[PBEsol] Rb₂AgSb (Cmcm, No. 63), -0.8% biaxial strain in the (100) plane: cell parameter a = 10.95 Å, cell length b = 8.261 Å, c-axis length = 6.393 Å, mass density = 4.600 g/cc, average nearest-neighbor distance = 3.192 Å, shortest bond length from Ag to its first coordination sphere = 2.670 Å
[PET-MAD-S 1.6 (machine-learned potential)] ZrHf2Si2Ge (Cmmm), at 15 GPa: volume = 15.9 Å^3/atom
[PET-OMat-S (machine-learned potential)] Ti2V2Si3Sn (Pm): heat of formation = -0.36 eV/atom
[PBE] TiVO4 (I-4m2): cell parameter a = 3.771 Å, c-axis length = 9.576 Å, mass density = 3.970 g/cc, average nearest-neighbor distance = 1.929 Å, shortest bond length from O to its first coordination sphere = 1.922 Å, d_max from O to its first coordination shell = 2.024 Å
[PET-MAD-S 1.6 (machine-learned potential)] Sr₂ZrTiO₆ (I4/m, No. 87), -0.5% uniaxial strain along [001]: volume = 12.9 Å^3/atom
[PBEsol] SiGe (P6̄m2, No. 187): volume = 21.3 Å^3/atom
[PBEsol] Li4GaBSb2 (R-3m), at 6 GPa: D(E) averaged from about 0.4 eV below to about 0.4 eV above EF = 0.227 states/eV per atom
[PBE] Li₇NbO₆ (R3, No. 146): harmonic mean of the directional hole effective masses = 1.237 mₑ